With rev-vdW-DF2, we obtain for Pt₃PdGeSi₃ [Pm, #6] (biaxial ε_∥ = -0.5%, (010) plane) a calculated energy gap of 0.0 eV.